Calculated properties

With transition-state theory on rev-vdW-DF2//r²SCAN+rVV10, we obtain for the reaction Si3H8(g) + H* → SiH3* + Si2H6(g) (exchange with a surface group; the molecule's Si atom gives one of its own H atoms to the leaving group, and takes the surface's) at a surface Si atom on strained Si0.75Ge0.25(001)-(2×1):H, lattice-matched in plane to Si (strain −1.0%) (2.36 nm² surface cell) (remark: not checked against measurements; one random arrangement of the alloy) a log10 of the rate of crossing the barrier in s⁻¹ (from the gas at 1 Torr, per free site, 400 °C) of -8.8, a log10 of the rate of crossing the barrier in s⁻¹ (from the gas at 1 Torr, per free site, 600 °C) of -6.4, a log10 of the rate of crossing the barrier in s⁻¹ (from the gas at 1 Torr, per free site, 800 °C) of -4.8, a log10 of the rate of crossing the barrier in s⁻¹ (from the gas at 1 Torr, per free site, 1000 °C) of -3.7, a log10 of the rate constant of crossing the barrier in s⁻¹ (from the adsorbed state, 400 °C) of 0.1 and a log10 of the rate constant of crossing the barrier in s⁻¹ (from the adsorbed state, 600 °C) of 3.1.
Calculations on the reaction B2H6 → B2H5* + H* (opening one of the surface's Si-Si bonds) on Si(110), with one H on each top Si atom (1.25 nm² cell, gas at 10 Pa) with transition-state theory on rev-vdW-DF2//r²SCAN+rVV10 (remark: this method missed its lab check on sticking probabilities; with estimated vibrations) yield a log10 of the rate constant of the reaction from the adsorbed state in s⁻¹ (250 °C) of -12.9.
Calculations on the gas-phase dissociation EtCOMe⁺ → CH3CHC(O)CH3⁺ (rearranged) + H (parent molecule: 2-butanone) with ωB97M-V//ωB97X-D3(BJ) (remark: not checked against measurements) yield a dissociation energy at 0 K of 1.35 eV.
Calculations on the reaction Al-O + NH3 → Al-NH2 + H-O of one molecule with one Al-O bond in Zr2Al2O7 with an amorphous structure (at one 1.78 Å bond picked as typical, with the attacked Al bonded to 5 O, and the leaving O to 2 Al and 1 Zr at angles of 95° and 136° to the bond, with the molecule beside it, before it reacts) with r²SCAN+rVV10 (remark: a learned potential made the glass; other bonds change too) yield a distance from the attacked Al to the leaving O of 1.86 Å, a distance from the attacked Al to the molecule's N of 1.87 Å, a distance from the molecule's N to the transferred H of 1.03 Å and a distance from the leaving O to the transferred H of 2.68 Å.
Calculations on a nitrogen-on-silicon substitution in zincblende Si0.5Ge0.5 (an ordered alloy, charge 0, spin 1/2, about Td symmetry, nucleus: N with 4 Ge at 2.11 to 2.13 Å, part of the defect, 2.11 Å from the atom with the most spin) with HSE06 yield a principal ¹⁴N hyperfine value (smallest in size) of 221 MHz, a principal ¹⁴N hyperfine value (middle in size) of 221 MHz, a principal ¹⁴N hyperfine value (largest in size) of 221 MHz and a core-polarization part of the isotropic ¹⁴N hyperfine coupling of 6.83 MHz.
Calculations on orthorhombic B2IrMo2 (space group No. 58) (r2SCAN-optimized geometry with lattice parameters c < a < b) with LAK + Boltzmann transport with a constant relaxation time (remark: the same calculation in r2SCAN missed its lab check on Hall coefficients for a constant mean free path; the mean Hall coefficient's sign depends on the scattering that is assumed) yield an ordinary weak-field Hall coefficient at 295 K (negative if electron-like) (field along a) of -2.81 ×10⁻¹⁰ m³/C, an ordinary weak-field Hall coefficient at 295 K (negative if electron-like) (field along b) of -5.61 ×10⁻¹⁰ m³/C, an ordinary weak-field Hall coefficient at 295 K (negative if electron-like) (field along c) of 2.86 ×10⁻¹⁰ m³/C and an ordinary weak-field Hall coefficient at 295 K (negative if electron-like) (averaged over directions) of -1.85 ×10⁻¹⁰ m³/C.
With HISS, we obtain for molybdenum at an interstitial site in monoclinic hafnium(IV) oxide (total spin moment of 2 μB in the +4 charge state and 1 μB in the +3 charge state) (remark: the spin is unsure; an unsure charge correction; the host also self-traps holes; such values missed their lab check) an emission width at 0 K (hole capture at charge +3) of 0.51 eV.
Calculations on perovskite SrTiO3 with 1 Zn substituting for Ti and 1 O vacancy per 8 formula units (lowest-energy configuration found, zero stress, space group P1, pseudocubic axes a ≤ b ≤ c, single-domain response at 0 K and constant strain) with PBEsol (remark: the same calculation in r2SCAN+rVV10 missed its lab check; the cell is polar, so this may be a frozen ferroelectric's response; omits the quantum motion that keeps real SrTiO3 non-polar) yield a permittivity between fields of ±1 MV/cm (along c) of 204, a polarization induced by 1 MV/cm (along c, in the stiffer sense) of 16.52 μC/cm², an energy density stored at 1 MV/cm (along c, in the stiffer sense) of 6.55 J/cm³, a polarization induced by 1 MV/cm (along c, in the softer sense) of 19.47 μC/cm² and an energy density stored at 1 MV/cm (along c, in the softer sense) of 6.64 J/cm³.